La2PtAu (space group Amm2) by PBEsol => density of states within about 0.4 eV of the Fermi level 0.775 states/eV per atom
PtPdGeSi (space group Pmn2$_1$, orthorhombic), (100) facet, thickness t = 8.9 Å by PBE => work function 4.59 eV
NbVO5 (space group Cm) by HSE03 => calculated smallest direct gap 3.237 eV
BaTi$_2$As$_2$O (space group P4/mmm, tetragonal), $\mathrm{Y_{Ba}}$ defect, 1 of 4 replaced by PBE => lattice constant a 4.035 Å, lattice constant c 7.146 Å, mean distance from the doped site to its 22 nearest neighbours 3.781 Å, change in volume per atom -4.436 %
EuO (europium monoxide) (space group Fm$\bar{3}$m, cubic), (110) facet, thickness t = 8.8 Å by PBEsol => work function 2.36 eV; vs measured: EuO (Fm-3m): work function 2 eV
BN (boron nitride) (space group P$\bar{6}$m2, hexagonal), ultrathin sheet, 2 ML by r²SCAN+rVV10 => cleavage energy 0.39 J/m²
zincblende aluminum antimonide, (110) facet, thickness t = 15.2 Å by LDA => calculated band gap 0.48 eV; vs measured: bulk AlSb (zincblende, F-43m): band gap 1.58 eV (300 K)
Ga2Al3P4As (space group R3m), (11-20) surface, 3.9 Å film by PBEsol => electron affinity 3.83 eV